{"formula": "EuPtAs2 (europium platinum arsenide)", "sg": "#63", "xc": "PET-OMat-S (machine-learned potential)", "bulk modulus B0 [GPa]": 82}
{"formula": "Sc6MnTeSe", "sg": "#189", "xc": "MACE-MPA-0 (machine-learned potential)", "bulk modulus B0 [GPa]": 60}